DFT-r2SCAN predicts that C8H8O2Se2 [P-1] (remark: doubtful: it includes the strain energy of another functional's geometry) has a formation energy per atom of -0.16 eV atom⁻¹.
HISS gives FeRuCo16 [C2/m] a net magnetization of 2.00 Bohr magnetons per atom.
WC gives Zr3Se2Te4 [P-3m1] an electronic DOS in a window of about ±0.2 eV centered on the Fermi energy of 0.308 states/eV per atom.
PET-OMat-S (machine-learned potential) gives GaAsS4 [I-4] a G_Hill of 11.27 GPa, a Hill-averaged Young's modulus of 27.45 GPa, an elastic stiffness coefficient c11 of 30.87 GPa, an elastic stiffness coefficient c12 of -0.90 GPa, an elastic stiffness coefficient c13 of 16.78 GPa and an elastic stiffness coefficient c33 of 32.01 GPa.